Computed values

Compound	Case	Method	Remark	Log10 of the forward rate constant in s⁻¹ (200 °C)	Log10 of the forward rate constant in s⁻¹ (300 °C)	Log10 of the forward rate constant in s⁻¹ (400 °C)
surface reaction RhF6_ads → RhF5_ads + F_ads on Rh(111) with 6.0 × 10¹⁴ cm⁻² of preadsorbed NH	1.01 nm² surface supercell	harmonic transition-state theory on r2SCAN+rVV10//rev-vdW-DF2	the same calculation in rev-vdW-DF2 missed its lab check on clean surfaces' barriers; the energy of spin polarization is rev-vdW-DF2's; the layer rearranges into a higher form than its reference, and a lower one may exist; the slab's lower magnetic state isn't used; may be too fast, as any rise to the separated fragments isn't counted	6.2	7.3	8.1